Computed values

When zinc-blende BP (F-43m) is calculated with MGGAC, the median energy of the optical transitions is 6.952 eV. We ran r²SCAN on Ca3Pd2Ag (P4/mmm, No. 123) and found that its density of states within about 0.2 eV of the Fermi level is 0.351 states/eV per atom.